formula, space group, system, theory, remark, formation energy from the elements [eV atom⁻¹]
ordered Sn0.25Si0.25Ge0.5, P3m1, P3m1 order with 33% unlike pairs, GGA-PBEsol, -, 0.08
ZnCo6P4, P-6m2, -, SCAN, doubtful: it includes the strain energy of another functional's geometry, -0.44
Sn4CdSTe4, R3m, -, PBE+SOC, doubtful: it includes the strain energy of another functional's geometry, -0.33
LiSi2, I4/mcm, -, r²SCAN, -, 0.42
GeGa2Sb2Te7, P3m1, -, GGA-PBE, doubtful: it includes the strain energy of another functional's geometry, -0.12
ordered Sr0.5Ba0.5ZrO3, Pmm2, -, MACE-MPA-0+D3(BJ) (machine-learned potential), -, -3.45
AlFe3O6, R3, -, GGA-PBEsol, -, -1.74
ordered Mg0.5Zn0.5SiO3, R3, -, GGA-PBE, doubtful: it includes the strain energy of another functional's geometry, -2.36
Ni2SSe, P3m1, -, revTPSS, -, -0.10
NaLaAl2As2, Pm, -, PET-OMAD-S (machine-learned potential), -, -0.48
Co3PdSi4, R3, -, PET-OMat-S (machine-learned potential), -, -0.50
Mo2ZrVSe8, P-3m1, -, rVV10, -, -0.62